Computed values

Task: estimate the B3LYP-D4/C-PCM result for the intermediate in the aqueous cleavage of the Ge-Cl bond of Ge(OH)3-Cl by F⁻ (3 further explicit waters, etchant at 1 mol/L, associative path; at this point: adduct).
Answer: Ge-Cl bond distance (bond to the leaving group) 2.405 Å, Ge–F bond distance (new bond) 1.841 Å and angle between the newly formed bond and the leaving-group bond 180 deg

Q: What does ωB97X-D3(BJ) give for gaseous GeCl3(NC4H8)⁺ (doublet, cation of: trichloro(pyrrolidino)germane)?
A: The distance from the germanium centre to a ligand chlorine atom is 2.084 Å, the germanium–nitrogen distance is 1.925 Å, the smallest angle between two Ge–Cl bonds at the same Ge atom is 114 deg, the widest Cl–Ge–Cl angle is 115 deg, the Cl-Ge-N bond angle (min.) is 103 deg and the largest chlorine–germanium–nitrogen bond angle is 106 deg.